First-principles data

Within HSE, BiInTe (Pbam, orthorhombic) is found to have a calculated bandgap of 0.75 eV. Within r²SCAN, L12 ScIr3 is found to have a Young's modulus of 318 GPa. CaLaCrTiO6 (Cm, monoclinic) was studied in HSE, where its calculated bandgap equals 3.59 eV. β-Li3VO4 (gap: own, wavelength: 1550, height: 310) was studied in r2SCAN, with independent particles, where its max. principal RI (λ = 1550 nm) equals 1.96. Within a fit to the RPA's screening (on r2SCAN's bands), tetragonal perovskite SrHfO3 is found to have an inverse screening length of 1.44 Å⁻¹. Within HSE, BiAsO4 (P21/c, monoclinic) is found to have an ε_inf of 4.21, a minimum optical phonon frequency at q = 0 of 50 cm⁻¹ and a highest Γ-point phonon frequency including LO–TO splitting of 926 cm⁻¹. Within HSE, AuIn3O6 (P-1, triclinic) is found to have a volume per atom of 12.3 Å^3/atom. Ag2SiS3 (Cc, monoclinic) was studied in r²SCAN, where its volume per atom equals 21.2 Å^3/atom. Pd(HF2)F4 (C2/m, monoclinic) was studied in r²SCAN, where its max. atomic moment equals 0.35 Bohr magnetons, its spontaneous magnetization equals 0.00 T and its energetic preference for ferromagnetism over the lowest-lying alternative ordering equals -5 meV per magnetic atom. Within r²SCAN, La2Dy3Pt4 (P21/c, monoclinic) (remark: 4f moments left out) is found to have a total magnetic moment per atom of 0.00 μB/atom. Within r²SCAN, gamma-orthorhombic B is found to have an incompressibility of 227 GPa. When B (Pnnm) is measured, the bulk modulus is 237 GPa (γ-B28). Within r²SCAN, ZrSnO4 (Cmmm) is found to have a total magnetic moment per atom of 0.00 μB/atom. BaTa2O6 (Pbam, orthorhombic) (temperature: 300, grain: 20) was studied in Boltzmann equation in r2SCAN, where its κl,avg (300 K, phonon BTE, r2SCAN) equals 4.69 W m-1 K-1, its lattice thermal conductivity anisotropy ratio κ_max/κ_min at room temperature (BTE, r2SCAN) equals 3.87, its mean relative phonon linewidth at room temperature (BTE, r2SCAN) equals 2.79 %, its relative coherence contribution to the lattice thermal conductivity at room temperature (BTE, r2SCAN) equals 10.10 % and its r2SCAN orientationally averaged lattice thermal conductivity κ_lat for 20 nm grains at room temperature equals 3.11 W m-1 K-1. Within r²SCAN, Li3VS4 (I-42m, tetragonal) is found to have a volume per atom of 20.6 Å^3/atom. AgHg2GaSe2S2 (Cm, monoclinic) was studied in HSEsol, where its volume per atom equals 24.5 Å^3/atom. Within r2SCAN+rVV10, Ac3SnSe2 (C2/c, monoclinic) is found to have a total magnetic moment per atom of 0.00 μB/atom. Within r²SCAN, the (10-10) surface of ThMn6Ga2Sn4 (P6/mmm) is found to have an E_surf of 1.04 J/m2. Zn2GaO2N (Cmc21, orthorhombic) was studied in HSE, where its volume per atom equals 11.8 Å^3/atom. Within r2SCAN+rVV10, Ca2Ga2SeS4 (P-3m1, trigonal) is found to have a maximum directional lattice thermal conductivity at room temperature from the Boltzmann transport equation with r2SCAN of 10.64 W m-1 K-1. Within r²SCAN, the (310) surface plane of La5AlTe4 (I4/m, tetragonal) is found to have an E_surf of 0.51 J/m2. BaNi10P6 (Cmce, orthorhombic) was studied in Meep, on r2SCAN, where its extinction ratio of the wire grid at 365 nm equals 20.0 dB and its WGP transmittance at 365 nm equals 65 %. Within PBEsol, with independent particles, LaHg2Bi (P4/mmm, tetragonal) (gap: HSE06, wavelength: 248, period: 100, width: 30, height: 150) is found to have a 248 nm refractive index (RI) of the film of 1.40 and a film extinction coefficient at 248 nm of 2.23. Within r²SCAN, LaNi2B2 (I4/mmm, tetragonal) is found to have an incompressibility of 124 GPa. Within r2SCAN+U, Ba4Mo3O10 (I4/mmm, tetragonal) is found to have a G-modulus of 58 GPa and a Young's modulus of 152 GPa. AgCd2GaS4 (Pmn21, orthorhombic) was studied in Boltzmann equation in r2SCAN, where its relative coherence contribution to the lattice thermal conductivity at room temperature (BTE, r2SCAN) equals 5.00 %, its lattice thermal conductivity anisotropy ratio κ_max/κ_min at room temperature (BTE, r2SCAN) equals 1.15, its minimum principal component of κph(300 K) from the BTE at the r²SCAN level equals 1.84 W m-1 K-1, its mean relative phonon linewidth at room temperature (BTE, r2SCAN) equals 2.20 % and its κl,avg (300 K, phonon BTE, r2SCAN) equals 1.98 W m-1 K-1. Ge3Te4 (R-3m) was studied in Boltzmann equation in r2SCAN+rVV10, where its relative coherence contribution to the lattice thermal conductivity at room temperature (BTE, r2SCAN) equals 8.85 % and its mean relative phonon linewidth at room temperature (BTE, r2SCAN) equals 2.59 %. Cd4OSe3 (P-43m, cubic) was studied in HSE, where its a-axis lattice thermal conductivity at room temperature (BTE, HSE06) equals 3.35 W m-1 K-1, its κL along b at room temperature (BTE, HSE06) equals 3.35 W m-1 K-1, its phonon thermal conductivity along c at room temperature from Boltzmann transport calculations with the HSE06 hybrid functional equals 3.35 W m-1 K-1, its phonon mean free path at which the normalized cumulative κL reaches 0.5 (BTE with HSE06, T = 300 K) equals 60.3 nm, its average isotopically pure lattice thermal conductivity at room temperature (BTE, HSE06) equals 3.38 W m-1 K-1 and its four-phonon scattering rate normalized to the total rate for heat-carrying phonons at room temperature (BTE at the HSE06 level) equals 20.6 %. The (01-12) surface plane of Al2Hf5N3 (R-3m, rhombohedral) was studied in r²SCAN, where its electron work function equals 3.52 eV. kesterite Ag2FeSnS4 was studied in r²SCAN (remark: without scattering by spins), where its lattice contribution to the thermal conductivity along a at room temperature (Boltzmann transport, r2SCAN functional) equals 1.03 W m-1 K-1, its lattice thermal cond. κ_latt ∥ b (T = 300 K, r2SCAN, Boltzmann eq.) equals 1.03 W m-1 K-1, its r2SCAN BTE lattice thermal conductivity along c at room temperature equals 1.02 W m-1 K-1, its isotropic average of the lattice thermal conductivity tensor at room temperature without isotopic disorder (phonon Boltzmann equation, r2SCAN meta-GGA) equals 1.03 W m-1 K-1 and its maximum directional lattice thermal conductivity at room temperature from the Boltzmann transport equation with r2SCAN equals 1.03 W m-1 K-1. SiSe (Cmcm, orthorhombic) was studied in B3LYP, where its calculated bandgap equals 1.41 eV. OsTe2 (Pnnm, orthorhombic) was studied in HSE, where its calculated bandgap equals 1.12 eV. Pb2Sb2Te4S (P-3m1, trigonal) was studied in r2SCAN+rVV10, where its volume per atom equals 31.6 Å^3/atom.